Calculated properties

Bi1 La1 Pd2 Sn1 (P4/nmm)
functional: r2SCAN
states at the Fermi level per eV per atom of its element (La 5d): 0.52
states at the Fermi level per eV per atom of its element (La 4f): 0.11
states at the Fermi level per eV per atom of its element (Pd 4d): 0.22
states at the Fermi level per eV per atom of its element (Sn 5s): 0.072
states at the Fermi level per eV per atom of its element (Sn 5p): 0.29
states at the Fermi level per eV per atom of its element (Bi 6s): 0.028

1T-SiTe2
functional: r²SCAN+rVV10
states at the Fermi level per eV per atom of its element (Si 3p): 0.043
states at the Fermi level per eV per atom of its element (Te 5s): 0.005
states at the Fermi level per eV per atom of its element (Te 5p): 0.62

Hf5 Nb1 (P-62m)
functional: r2SCAN
states at the Fermi level per eV per atom of its element (Hf 5d): 0.95
states at the Fermi level per eV per atom of its element (Nb 4d): 1.27

Pd6 Sc1 Ti5 (Immm)
functional: r2SCAN
states at the Fermi level per eV per atom of its element (Sc 3d): 0.64
states at the Fermi level per eV per atom of its element (Ti 3d): 1.29
states at the Fermi level per eV per atom of its element (Pd 4d): 0.28